Simulation summary

[r²SCAN] Fe₈MnHf₃ [R3m], neutral point defect Va_Fe, Fe-rich conditions: formation energy = 2.77 eV